Simulation summary

Within HSE06, In2N2P3Sc3 (space group C2/m, #12) (remark: doubtful: it includes the strain energy of another functional's geometry) is found to have a formation energy referenced to the C2/m phases of In2Sc3N5 and In2Sc3P5 of 190.6 meV/atom.